Calculated properties

We ran r2SCAN+rVV10 on Ba4HIN2 (No. 166) and found that its dielectric factor 1/ε∞ − 1/ε_0 in the Fröhlich cooling rate is 0.1480. When LiRbSe2Zn (No. 156) is calculated with r2SCAN+rVV10, the dielectric factor 1/ε∞ − 1/ε_0 in the Fröhlich cooling rate is 0.0941. We ran r2SCAN+rVV10 on zinc-blende ZnSe and found that its dielectric factor 1/ε∞ − 1/ε_0 in the Fröhlich cooling rate is 0.0489. When KSbZn (No. 194) is calculated with r2SCAN+rVV10, the dielectric factor 1/ε∞ − 1/ε_0 in the Fröhlich cooling rate is 0.0289. We ran r2SCAN+rVV10 on As2GeK2 (No. 72) and found that its dielectric factor 1/ε∞ − 1/ε_0 in the Fröhlich cooling rate is 0.0650. When IrRbS2 (No. 160) is calculated with DFT (r2SCAN), the dielectric factor 1/ε∞ − 1/ε_0 in the Fröhlich cooling rate is 0.0274. When AsIn3Se3 (No. 160) is calculated with DFT (r2SCAN), the dielectric factor 1/ε∞ − 1/ε_0 in the Fröhlich cooling rate is 0.0404. When AsGeNa (No. 186) is calculated with DFT (r2SCAN), the dielectric factor 1/ε∞ − 1/ε_0 in the Fröhlich cooling rate is 0.0296.